Computed values

crystal & space group & case & theory & result \\
\hline
B4 Mn1 & No. 58 & - & r2SCAN & N(E) within ~0.4 eV of E$_F$ 0.132 states/eV per atom; spin polarisation of the electronic states near the Fermi level -11.28 %; shear modulus (VRH average) 262.9 GPa; isotropic Young's modulus in the Voigt–Reuss–Hill (VRH) scheme 601.8 GPa; maximum local spin moment 0.698 μ_B; VRH Poisson's ratio 0.144 \\
SnZnO2 & Pm & (010) surface, 11.9 Å film & r2SCAN & electron affinity 3.17 eV \\